Simulation summary

We ran HSE06 on the In2Te (110) surface (C2/m) (12.4 Å thick) and found that its calculated band gap is 0.00 eV.